formula; space group; functional; imaginary part of the dielectric constant due to interband transitions at 3 eV; imaginary part of the dielectric constant due to interband transitions at 5 eV
Ti3Ni12Sb; P4/mmm; r²SCAN; 19; 7.6